Formula & Space group & System & Functional & Remark & Result \\
\hline
wurtzite (B4) ZnO with a bare (10-10) surface & - & Cl atom (bonded to Mo, and to Zn of the surface) of intact adsorbed MoO2Cl2, adsorbate coverage of 0.75 per nm² & r2SCAN+rVV10 & partly dissociated, with a bond stretched by over 18%; at best metastable, as a reacted form is lower & interatomic distance between bonded Cl and Mo atoms 2.73 Å; Cl–Zn bond length to the surface 2.25 Å; height z (z = 0 at the top heavy atom of the adsorbate-free surface) 2.0 Å \\
near-interface H interstitial in the o-Hf$_{0.5}$Zr$_{0.5}$O$_2$(100)/a-SiO$_2$ stack & - & d = 1.8 Å from interface 1 into a-SiO$_2$, bonding: 1 O (q = +1), 1 Si (q = -1) & HSE06 & one site in one model; a metastable level; the H stays a proton, with its electrons on the stack's own atoms; its depth differs with its charge; this method missed its lab check & 0/-1 CTL referenced to the VBM of amorphous SiO$_2$ 3.19 eV; E$_c$ − E(0/-1), amorphous SiO$_2$ 4.28 eV \\
Si diffusion along the Σ11 (113)[1-10] symmetric tilt grain boundary in bcc Mo & - & - & RPBE & the same calculation in r2SCAN missed its lab check & Si–V pair migration energy along [1-10] (Mo sites) 1.47 eV; Si–V pair migration energy along [33-2] (Mo sites) 2.25 eV; Si interstitial/interstitialcy migration energy, [1-10] direction 0.97 eV; Si interstitial/interstitialcy migration energy, [33-2] direction 2.39 eV \\
missing Si atom close to the Si$_3$N$_4$/Si(111) heterointerface & - & d = 1.7 Å into Si from interface 1, 4 bonded Si neighbours & HSE06 & one site in one model; this method missed its lab check & isotropic hyperfine coupling constant A$_{iso}$ of the 29Si nucleus with the most spin density, charge state -1 -281.3 MHz \\
unbroken Al-Sn bond near the interface between amorphous Al$_2$O$_3$ and SnO(001) & - & 0.7 Å into the SnO from interface 1, total charge 0, reaction: Al-Sn + NH3 → Al-NH2 + H-Sn & RPBE & one path at one site in one model; may include a change elsewhere in the stack; not checked against measurements & energy barrier from the initial state to the transition state 3.25 eV; energy of the transition state relative to the final state 1.57 eV; ΔE = E$_{final}$ − E$_{initial}$ 1.68 eV \\
initially bare Si-Co-Si-trilayer-terminated CoSi$_2$(111) after adsorption of 8.2 O per nm² & - & reaction 1/2 O2(g) → O(surface), A = 1.10 nm² per surface cell & r2SCAN+rVV10 & not checked against measurements; a rebuilt layer, which a real surface needn't reach & avg. reaction energy, zero to current coverage -3.88 eV; mean ΔE$_{rxn}$ from 3.6 nm⁻² up to this coverage -4.03 eV \\
a-InZnO (In:Zn = 1:2) & - & O atom (neighbours Zn at 1.89 Å (which has 4 O), Zn at 1.93 Å (3 O), Zn at 2.00 Å (4 O), Zn at 2.24 Å (4 O); 2.97 Å from the defect) at an O vacancy holding one H (charge +1; as H on metal; the missing O was bonded to 4 Zn; nearest metals Zn at 1.9 Å, Zn at 1.9 Å, Zn at 2.4 Å, Zn at 3.1 Å and Zn at 3.2 Å) & r²SCAN & such values missed their lab check; a learned potential made the glass; the sign means little, as η is near 1 & ¹⁷O NMR quadrupolar coupling parameter C_Q 3.66 MHz; quadrupolar asymmetry 0.97 \\
polar orthorhombic (Pca21) HfO$_2$ with Al on 3.12% of the cation sites and H on 1.56% of the anion sites & - & zero pressure, single Hf$_{31}$AlO$_{63}$H SQS realization, uniform (no nucleation or domain walls) switching through the tetragonal phase & LDA & not checked against measurements; the tetragonal structure is distorted & ferroelectric switching barrier 77.4 meV per formula unit; energy difference between the reversed and initial states at fixed dopant positions 15.6 meV per formula unit; P$_{sp}$ (half the switching charge along c) 55.2 μC/cm² \\
ferroelectric o-phase (Pca21) HfO$_2$ (001) layer between two grounded Ti-terminated TiN (111) contacts & - & 8 cation planes thick, rock-salt TiN strained to fit the film, abrupt single-domain model, polarization counted from cubic fluorite, with 1/2 O removed and 1/2 N added for each outermost cation at its top interface, polarized toward the top interface & PBEsol with a finer k-mesh on r2SCAN+rVV10 geometries & not checked against measurements; includes any change in the interface's reconstruction & energy change from the stoichiometric interface (relative to O2 and N2 at 0 K, uncorrected) 1.63 eV per O replaced \\
reaction CoH(PF$_3$)$_4$* → CoH(PF$_3$)$_3$* + PF$_3$* on Co/Si-terminated CoSi(100) precovered with 2.6 PF$_3$ per nm² & - & lateral cell area: 1.56 nm² & RPBE//rev-vdW-DF2 & an earlier saddle may be higher; the reactant is unbound in this method, so this means little & barrier height from the adsorbed reactant to the transition state 0.76 eV \\
α-cristobalite SiO2(101) with 4.9 single silanols per nm² & - & band of the antisymmetric Si-O stretch of O bonded to two Si (one mode per cell) at the reacting site before the step O-SiMe3* + ZnEt2 → O-ZnEt* + SiMe3Et (earlier: SiMe3(NMe2) binds at O-H and loses NMe2 as HNMe2), 1.6 nm² cell & rev-vdW-DF2 & - & mean bond distance of the stretching bonds 1.640 Å \\
copper & Fm-3m & randomly distributed Nb_Cu substitutional defects, 2.9 for every 100 atomic sites of the perfect crystal & r2SCAN on PBEsol geometries & - & approximate Cu share of the projected DOS at the Fermi level 85 %; approximate Nb share of the projected DOS at the Fermi level 15 % \\